First-principles data

* Al(iPr-amd)Cl adsorbed on Al/Cu-terminated η2-CuAl(001) (axes b < c < a), iPr-amd: N,N'-diisopropylacetamidinate: rev-vdW-DF2 Al-N bond length within the adsorbate 1.96 Å, longest C-N bond length within the adsorbate 1.58 Å, Al-Cl bond length within the adsorbate 2.15 Å